Simulation summary

Calculations on SrPbCdO2Br2 (Cm) (at 300 K) with r2SCAN yield an upper cut-off frequency enclosing 50% of the integrated spectral thermal conductivity κ(ω) of 39 1/cm and an upper cut-off frequency enclosing 90% of the integrated spectral thermal conductivity κ(ω) of 288 1/cm.
With r2SCAN+rVV10, we obtain for CdI2-type MgI2 (for T = 300 K) an upper cut-off frequency enclosing 50% of the integrated spectral thermal conductivity κ(ω) of 46 1/cm and an upper cut-off frequency enclosing 90% of the integrated spectral thermal conductivity κ(ω) of 85 1/cm.
Calculations on perovskite LuCrO3 (for T = 600 K) with r2SCAN+U yield an upper cut-off frequency enclosing 50% of the integrated spectral thermal conductivity κ(ω) of 61 1/cm and an upper cut-off frequency enclosing 90% of the integrated spectral thermal conductivity κ(ω) of 284 1/cm.
Calculations on Fe5O8 (C2/m) (at 600 K) with r2SCAN+U yield an upper cut-off frequency enclosing 50% of the integrated spectral thermal conductivity κ(ω) of 75 1/cm and an upper cut-off frequency enclosing 90% of the integrated spectral thermal conductivity κ(ω) of 258 1/cm.
Calculations on BaBi2O6 (P-31m, trigonal) (for T = 600 K) with r2SCAN yield an upper cut-off frequency enclosing 50% of the integrated spectral thermal conductivity κ(ω) of 49 1/cm and an upper cut-off frequency enclosing 90% of the integrated spectral thermal conductivity κ(ω) of 204 1/cm.
Calculations on Li2PdP2O7 (Imma, orthorhombic) (for T = 300 K) with r2SCAN yield an upper cut-off frequency enclosing 50% of the integrated spectral thermal conductivity κ(ω) of 57 1/cm and an upper cut-off frequency enclosing 90% of the integrated spectral thermal conductivity κ(ω) of 175 1/cm.
Calculations on AlVW2O8 (P2/c, monoclinic) (for T = 300 K) with r2SCAN+U yield an upper cut-off frequency enclosing 50% of the integrated spectral thermal conductivity κ(ω) of 68 1/cm and an upper cut-off frequency enclosing 90% of the integrated spectral thermal conductivity κ(ω) of 184 1/cm.
Calculations on CsYSe4 (P4/nbm, tetragonal) (for T = 300 K) with r2SCAN+rVV10 yield an upper cut-off frequency enclosing 50% of the integrated spectral thermal conductivity κ(ω) of 34 1/cm and an upper cut-off frequency enclosing 90% of the integrated spectral thermal conductivity κ(ω) of 94 1/cm.
With r2SCAN+U, we obtain for Y3MnO6 (Cmc2_1, orthorhombic) (for T = 600 K) an upper cut-off frequency enclosing 50% of the integrated spectral thermal conductivity κ(ω) of 59 1/cm and an upper cut-off frequency enclosing 90% of the integrated spectral thermal conductivity κ(ω) of 269 1/cm.
With r2SCAN, we obtain for CaCuMg14O16 (Pmmm) (at 300 K) an upper cut-off frequency enclosing 50% of the integrated spectral thermal conductivity κ(ω) of 70 1/cm and an upper cut-off frequency enclosing 90% of the integrated spectral thermal conductivity κ(ω) of 246 1/cm.
Calculations on CdS (P6_3mc, hexagonal) (for T = 300 K) with r2SCAN+rVV10 yield an upper cut-off frequency enclosing 50% of the integrated spectral thermal conductivity κ(ω) of 37 1/cm and an upper cut-off frequency enclosing 90% of the integrated spectral thermal conductivity κ(ω) of 74 1/cm.
Calculations on Zr3O (R-3c) (at 300 K) with r2SCAN yield an upper cut-off frequency enclosing 50% of the integrated spectral thermal conductivity κ(ω) of 95 1/cm and an upper cut-off frequency enclosing 90% of the integrated spectral thermal conductivity κ(ω) of 160 1/cm.
Calculations on AlSe (P-6m2, hexagonal) (for T = 300 K) with r2SCAN+rVV10 yield an upper cut-off frequency enclosing 50% of the integrated spectral thermal conductivity κ(ω) of 66 1/cm and an upper cut-off frequency enclosing 90% of the integrated spectral thermal conductivity κ(ω) of 113 1/cm.
With r2SCAN+U, we obtain for Sr3Fe2(SeO3)6 (R-3c, rhombohedral) (for T = 300 K) an upper cut-off frequency enclosing 50% of the integrated spectral thermal conductivity κ(ω) of 41 1/cm and an upper cut-off frequency enclosing 90% of the integrated spectral thermal conductivity κ(ω) of 84 1/cm.
With r2SCAN, we obtain for BaRuTeO6 (P312) (at 300 K) an upper cut-off frequency enclosing 50% of the integrated spectral thermal conductivity κ(ω) of 62 1/cm and an upper cut-off frequency enclosing 90% of the integrated spectral thermal conductivity κ(ω) of 179 1/cm.
With r2SCAN, we obtain for Ba2GaSbO6 (Fm-3m, cubic) (for T = 600 K) an upper cut-off frequency enclosing 50% of the integrated spectral thermal conductivity κ(ω) of 83 1/cm and an upper cut-off frequency enclosing 90% of the integrated spectral thermal conductivity κ(ω) of 325 1/cm.
With r2SCAN, we obtain for CmCl3 (P6_3/m, hexagonal) (for T = 300 K) an upper cut-off frequency enclosing 50% of the integrated spectral thermal conductivity κ(ω) of 37 1/cm and an upper cut-off frequency enclosing 90% of the integrated spectral thermal conductivity κ(ω) of 155 1/cm.
With r2SCAN, we obtain for CuMnCrS4 (Imma) (at 600 K) an upper cut-off frequency enclosing 50% of the integrated spectral thermal conductivity κ(ω) of 50 1/cm and an upper cut-off frequency enclosing 90% of the integrated spectral thermal conductivity κ(ω) of 130 1/cm.
Calculations on MnScGaS4 (Pnma, orthorhombic) (for T = 600 K) with r2SCAN yield an upper cut-off frequency enclosing 50% of the integrated spectral thermal conductivity κ(ω) of 43 1/cm and an upper cut-off frequency enclosing 90% of the integrated spectral thermal conductivity κ(ω) of 126 1/cm.
Calculations on K2ZrO3 (Pnma, orthorhombic) (for T = 300 K) with r2SCAN yield an upper cut-off frequency enclosing 50% of the integrated spectral thermal conductivity κ(ω) of 103 1/cm and an upper cut-off frequency enclosing 90% of the integrated spectral thermal conductivity κ(ω) of 476 1/cm.
With r2SCAN, we obtain for Tb2SiO4Se (Pbcm, orthorhombic) (for T = 300 K) an upper cut-off frequency enclosing 50% of the integrated spectral thermal conductivity κ(ω) of 54 1/cm and an upper cut-off frequency enclosing 90% of the integrated spectral thermal conductivity κ(ω) of 248 1/cm.
With r2SCAN, we obtain for KEuPdO3 (C2/m, monoclinic) (for T = 300 K) an upper cut-off frequency enclosing 50% of the integrated spectral thermal conductivity κ(ω) of 49 1/cm and an upper cut-off frequency enclosing 90% of the integrated spectral thermal conductivity κ(ω) of 163 1/cm.
With r2SCAN, we obtain for BaAl2GeS6 (P1) (at 600 K) an upper cut-off frequency enclosing 50% of the integrated spectral thermal conductivity κ(ω) of 39 1/cm and an upper cut-off frequency enclosing 90% of the integrated spectral thermal conductivity κ(ω) of 228 1/cm.
Calculations on X2-Er2SiO5 (for T = 300 K) with r2SCAN yield an upper cut-off frequency enclosing 50% of the integrated spectral thermal conductivity κ(ω) of 47 1/cm and an upper cut-off frequency enclosing 90% of the integrated spectral thermal conductivity κ(ω) of 143 1/cm.
With r2SCAN+rVV10, we obtain for PtSeS (P3m1) (at 600 K) an upper cut-off frequency enclosing 50% of the integrated spectral thermal conductivity κ(ω) of 76 1/cm and an upper cut-off frequency enclosing 90% of the integrated spectral thermal conductivity κ(ω) of 122 1/cm.
Calculations on ZrTe (P-6m2) (at 600 K) with r2SCAN yield an upper cut-off frequency enclosing 50% of the integrated spectral thermal conductivity κ(ω) of 85 1/cm and an upper cut-off frequency enclosing 90% of the integrated spectral thermal conductivity κ(ω) of 140 1/cm.
Calculations on Ba2FeO3F (P4/nmm, tetragonal) (for T = 600 K) with r2SCAN+U yield an upper cut-off frequency enclosing 50% of the integrated spectral thermal conductivity κ(ω) of 58 1/cm and an upper cut-off frequency enclosing 90% of the integrated spectral thermal conductivity κ(ω) of 316 1/cm.
With r2SCAN+U, we obtain for CaMnO3 (Pnma) (at 300 K) an upper cut-off frequency enclosing 50% of the integrated spectral thermal conductivity κ(ω) of 99 1/cm and an upper cut-off frequency enclosing 90% of the integrated spectral thermal conductivity κ(ω) of 295 1/cm.
With r2SCAN, we obtain for orthorhombic Y3Ge5 (for T = 600 K) an upper cut-off frequency enclosing 50% of the integrated spectral thermal conductivity κ(ω) of 38 1/cm and an upper cut-off frequency enclosing 90% of the integrated spectral thermal conductivity κ(ω) of 139 1/cm.
Calculations on SrCaTe2 (R-3m) (at 300 K) with r2SCAN+rVV10 yield an upper cut-off frequency enclosing 50% of the integrated spectral thermal conductivity κ(ω) of 56 1/cm and an upper cut-off frequency enclosing 90% of the integrated spectral thermal conductivity κ(ω) of 94 1/cm.
Calculations on Ca4As2S (I-42d, tetragonal) (for T = 600 K) with r2SCAN yield an upper cut-off frequency enclosing 50% of the integrated spectral thermal conductivity κ(ω) of 63 1/cm and an upper cut-off frequency enclosing 90% of the integrated spectral thermal conductivity κ(ω) of 182 1/cm.
Calculations on BaZrSi3O9 (P-6c2, hexagonal) (for T = 600 K) with r2SCAN yield an upper cut-off frequency enclosing 50% of the integrated spectral thermal conductivity κ(ω) of 52 1/cm and an upper cut-off frequency enclosing 90% of the integrated spectral thermal conductivity κ(ω) of 355 1/cm.